Simulation summary

Q: What does TASK give for interstitial H near the interface of SiO2 on the polar faces of 4H-SiC (4.1 Å into the amorphous SiO2 from interface 2, the C face, (000-1), of 4H-SiC against SiO2, bonded to 1 O at charge +1, bonded to 1 Si at charge -1) (remark: one site in one model; the same calculation in HSE06 missed its lab check)?
A: The defect level (+1/-1) above EV of 4H-SiC is 2.55 eV.